| crystal | symmetry | system | theory | remark | result |
|---|---|---|---|---|---|
| the gas-phase ion-pair formation e⁻ + CH2Ph → C7H6⁺ (SMILES [CH]c1ccccc1) + H⁻ + e⁻ | - | parent molecule: benzyl radical | r2SCAN-D4//ωB97X-D3(BJ) | not checked against measurements | thermochemical threshold energy at 0 K 11.38 eV |
| low-density amorphous structure of InGaZnO₄ at 4.75 grams per cubic centimetre | - | O atom (neighbours In at 2.14 Å (which has 5 O), Zn at 2.16 Å (4 O), In at 2.23 Å (5 O), In at 2.28 Å (5 O); 2.33 Å from the defect) at interstitial H (charge 0; as H on metal; nearest metals Zn at 1.7 Å, In at 2.6 Å, In at 2.8 Å, In at 3.0 Å and Ga at 3.2 Å) | HSE06 on r2SCAN geometries | a learned potential made the glass; the structure isn't a minimum in HSE06; this form is never the stable one in HSE06 | net s spin on the atom (in its PAW sphere) 0.004 electrons; net p spin on the atom (in its PAW sphere) 0.074 electrons |
| RhSi | Pnma | B bound to the Si vacancy, B next to 6 Rh and 2 Si, including the vacancy's formation, B taken from B2H6 with release of H2, removed Si referred to the pure element | RPBE on rescaled r2SCAN geometries | not checked against measurements | solution energy (without zero-point energy) 2.08 eV; solution energy (with zero-point energy from r2SCAN) 1.71 eV |
| reaction RuCp(CO)2* → RuCp(CO)* + CO* on Ru(10-11) | - | - | r2SCAN+rVV10//rev-vdW-DF2 | the same calculation in rev-vdW-DF2 missed its lab check | activation barrier from the adsorbed reactant 0.18 eV |
| gas-phase dissociative ionization e⁻ + CH3CHFCH3 → iPr⁺ + F + 2 e⁻ | - | parent molecule: 2-fluoropropane | CCSD(T)//ωB97X-D3(BJ) | - | thermochemical threshold energy at 0 K 12.30 eV |
| Pca2_1 ZrO₂:(Y,Ce) with 6.25% Y and 3.12% Ce on the cation sublattice and 1.56% charge-compensating V_O on the O sublattice | - | stress-free, one quasi-random Zr29Y2CeO63 cell, uniform polarization reversal with oxygen crossing the cation planes, through Pbcm | r2SCAN+rVV10 | not checked against measurements | switching barrier 133.0 meV per formula unit; energy of the reversed state relative to the start, with the dopants left in place 13.6 meV per formula unit; spontaneous polarization (half the charge switched along c) 68.1 μC/cm² |
| amorphous HfO₂ surface with an OH density of 6.7 nm⁻² | - | tetrakis(dimethylamido)hafnium adsorbed on a full inhibitor layer of hexamethyldisilazane (bound by SiMe3(NHSiMe3) + H* → SiC3H9* + SiC3H11N; 2.5 per nm²), less one molecule per cell,, 1.19 nm² cell | HSE06-D3(BJ)//r2SCAN+rVV10 | not checked against measurements; one patch of a glass that a learned potential made | molecular adsorption energy (negative if bound) -1.22 eV |
| amorphous Ga-Zn mixed oxide with a molar Ga-to-Zn ratio of 1:5 | - | Zn atom (neighbours O at 1.89, 1.95 and 1.99 Å; H at 1.66 Å; nearest metal Zn at 3.10 Å; 1.66 Å from the defect) at an O vacancy holding two H (charge 0; as two H on metals; the missing O was bonded to 4 Zn; nearest metals Zn at 1.7 Å, Zn at 1.8 Å, Zn at 2.8 Å, Zn at 2.9 Å and Zn at 3.7 Å) | LAK ΔSCF on r2SCAN geometries | not checked against measurements; a learned potential made the glass | core-level Zn 2p binding-energy shift (relative to its element's mean in the defect-free film) -0.11 eV |
| hydroxylated α-Al₂O₃(0001) surface (15.3 bridging OH nm⁻²) | - | reaction O-MoCl4* + H2O → O-MoCl3(OH)* + HCl (co-reactant's ligand exchange; following O-H* + MoCl5 → O-MoCl4* + HCl; the grafted Mo is bonded to one O of the surface), 1.37 nm² cell | transition-state theory on ωB97M-V//r2SCAN+rVV10 | r2SCAN+rVV10 missed its lab check on barriers; the products lie above the transition state | log10 of the rate constant of crossing the barrier in s⁻¹ (from the adsorbed state, 300 °C) 4.6; log10 of the rate constant of crossing the barrier in s⁻¹ (from the adsorbed state, 400 °C) 5.7 |
| gaseous W(C2Me2)(CO)4 | - | name: (2-butyne)tetracarbonyltungsten | binary-encounter-Bethe (BEB) theory on Hartree-Fock orbitals with an ωB97M-V threshold | not checked against measurements; Hartree-Fock's electronic state may differ from DFT's | electron-impact ionization rate coefficient (Maxwellian electrons, kT = 2 eV) 1.1e-15 m³/s; electron-impact ionization rate coefficient (Maxwellian electrons, kT = 3 eV) 6.3e-15 m³/s; electron-impact ionization rate coefficient (Maxwellian electrons, kT = 5 eV) 3.3e-14 m³/s; electron-impact ionization rate coefficient (Maxwellian electrons, kT = 10 eV) 1.6e-13 m³/s |
| amorphous-phase In₂O₃ | - | O atom (bonded to 4 In; 2.72 Å from the defect) at an O vacancy holding two H (charge +2; as one H on metal and a hydroxyl; the missing O was bonded to 4 In; nearest metals In at 2.1 Å, In at 2.5 Å, In at 2.8 Å, In at 2.9 Å and In at 3.5 Å) | LAK on r2SCAN geometries | such values missed their lab check; a learned potential made the glass | quadrupole coupling C_Q of ¹⁷O 2.80 MHz |
| Co | P63/mmc | H migration by the interstitial mechanism, ferromagnetic | RPBE | this method missed its lab check on activation energies | migration barrier for diffusion in three dimensions (without zero-point energy) 0.52 eV; migration barrier for diffusion in three dimensions (with zero-point energy) 0.56 eV |